Calculated properties

Task: estimate the SevenNet-l3i5 (machine-learned potential) result for orthorhombic ZrMoNi6 (space group Pmm2).
Answer: lowest optical phonon at the zone centre (negative if imaginary) 96.62 cm⁻¹

Q: What does DFT (LDA) give for trigonal ordered NbS0.75SeTe0.25 (space group P3m1) (remark: doubtful: it includes the strain energy of another functional's geometry)?
A: The formation energy is -0.94 eV/atom.

Q: What does DFT-PBE give for orthorhombic GeHf2O6 (space group C222) (+1% biaxial strain in the (100) plane)?
A: The lattice constant a is 5.956 Å, the lattice constant b is 10.22 Å, the lattice constant c is 6.597 Å, the density is 4.345 g/cm³, the mean distance to the nearest neighbour is 1.842 Å and the shortest distance from Ge to its first shell of neighbours is 1.760 Å.

Task: estimate the PBE+D3(BJ) result for trigonal ordered In0.75Ga0.25Se0.75S0.25 (space group P3m1) (+1% biaxial strain in the (0001) plane).
Answer: lattice constant a 3.968 Å, lattice constant c 16.32 Å, density 5.097 g/cm³, mean distance to the nearest neighbour 2.595 Å, shortest distance from In to its first shell of neighbours 2.558 Å and longest distance from In to its first shell of neighbours 2.800 Å

Q: What does HSE06@PBE give for orthorhombic AlGa2P2As (space group Imm2)?
A: The computed smallest direct gap is 2.296 eV.

Q: What does DFT-r2SCAN give for SiSn (space group Cm) (-0.75% biaxial strain in the (001) plane)?
A: The density of states within about 0.2 eV of the Fermi level is 0.031 states/eV per atom, the energy relative to the unstrained cell is 1.204 meV/atom and the mean in-plane stress, positive in tension is -0.960 GPa.

Task: estimate the DFT-PBEsol result for orthorhombic GeSi2O6 (space group C222) (+1.6% biaxial strain in the (010) plane, other dimensions held).
Answer: energy relative to the unstrained cell 6.180 meV/atom and mean in-plane stress, positive in tension 4.334 GPa

Q: What does DFT-PBEsol give for tetragonal CdSn4S5 (space group I4/mmm) (+1.5% biaxial strain in the (001) plane)?
A: The computed band gap is 0.00 eV.